DFT results

compound; system; functional; remark; O 1s binding energy (referenced to the vacuum level of the adsorbate-free surface, calibrated to one measured line) [eV]; binding energy offset of the oxygen 1s photoemission peak from the substrate's own peak [eV]
SiO₂(101) (α-cristobalite, single SiOH: 4.9 nm⁻²); "surface O atom (bonded to H and Si, and to B of the adsorbate; donating an H bond to O; 0.1 Å below the adsorbate-free surface's top heavy atom) beside intact adsorbed BCl3, at a coverage of 0.61/nm²"; HSE06 ΔSCF on r2SCAN+rVV10 geometries; its lab check passed, but had no case like this; 540.17; 2.22